Simulation summary

2H-CuInO2, +3.6% biaxial strain in the (0001) plane, other dimensions held
functional: PET-OMAD-S+D3(BJ) (machine-learned potential)
frequency of the lowest Γ-point optical mode (negative values denote imaginary frequencies): 34.88 cm⁻¹